DFT results

Formula	Space group	Case	Method	Substitution energy [eV]
Al4Se3S	P3m1	substitutional Ge impurity at the Al site (GeAl) (site 3 of 4), 1 in 16	PET-OMat-S+D3(BJ) (machine-learned potential)	1.2